formula & space group & theory & theoretical least direct gap by G0W0 with spin-orbit coupling [eV] & theoretical excess of the least direct gap over the band gap by G0W0 with spin-orbit coupling [eV] \\
\hline
m-HfO$_{2}$ & - & G0W0@r²SCAN (with r²SCAN's spin-orbit coupling added) & 6.27 & 0.07 \\
hexagonal GeS$_{2}$ & P6$_{3}$mc, hexagonal & G0W0@r²SCAN (with r²SCAN's spin-orbit coupling added) & 1.75 & 0.41 \\
tetragonal Bi$_{2}$PdO$_{4}$ & P4/ncc, tetragonal & G0W0@r²SCAN (with r²SCAN's spin-orbit coupling added) & 1.84 & 0.65 \\
wolframite-type InVO$_{4}$ & - & G0W0@r²SCAN (with r²SCAN's spin-orbit coupling added) & 2.99 & 0.00 \\
monoclinic W$_{2}$NCl$_{9}$ & P2$_{1}$/c, monoclinic & G0W0@r²SCAN (with r²SCAN's spin-orbit coupling added) & 2.93 & 0.00 \\
realgar (As$_{4}$S$_{4}$) & P2$_{1}$/c, monoclinic & G0W0@r²SCAN (with r²SCAN's spin-orbit coupling added) & 2.96 & 0.00 \\
tetragonal ordered Cd$_{0.8}$Zn$_{0.2}$S & I$\bar{4}$, tetragonal & G0W0@r²SCAN (with r²SCAN's spin-orbit coupling added) & 2.47 & 0.00 \\
Ba3Al3N5 & P-1 & G0W0@r²SCAN (with r²SCAN's spin-orbit coupling added) & 3.12 & 0.08 \\
olivine-type Mg$_{2}$SiS$_{4}$ & - & G0W0@r²SCAN & 4.94 & 0.00 \\
Hg3CdS4 & I-42m & G0W0@r²SCAN (with r²SCAN's spin-orbit coupling added) & 0.57 & 0.00 \\
scheelite-type BaMoO4 & I41/a & G0W0@r²SCAN (with r²SCAN's spin-orbit coupling added) & 6.60 & 0.00 \\
triclinic LiBeBO$_{3}$ & P$\bar{1}$, triclinic & G0W0@r²SCAN & 10.03 & 0.14 \\
spinel MgSc$_{2}$Se$_{4}$ & Fd$\bar{3}$m, cubic & G0W0@r²SCAN (with r²SCAN's spin-orbit coupling added) & 2.64 & 0.00 \\
hexagonal antiperovskite Ba3SbN & P63/mmc & G0W0@r²SCAN (with r²SCAN's spin-orbit coupling added) & 1.41 & 0.00 \\
orthorhombic ZnAlAsS & Pmn2$_{1}$, orthorhombic & G0W0@r²SCAN (with r²SCAN's spin-orbit coupling added) & 2.98 & 0.04 \\
Zn2BeO3 & Cmc21 & G0W0@r²SCAN (with r²SCAN's spin-orbit coupling added) & 4.67 & 0.00 \\